DFT results

r2SCAN+rVV10//rev-vdW-DF2 run on breakdown of CCC(C)CCHCO already adsorbed on ruthenium (10-11) into CHCC(C)CC* and CO* (remark: the same calculation in rev-vdW-DF2 missed its lab check) finished: intrinsic activation energy of the surface step, from the adsorbed reactant = 0.76 eV
DFT-HSE06 run on ZrSiO4 (I4_1/amd), interstitial Na atom (Na_i) (remark: a lower state may be missing; the carriers may be the host's own; a further charge may be stable; this method missed its lab check) finished: most positive stable charge state = 1 e, lowest value of q among the stable charge states = 0.00 e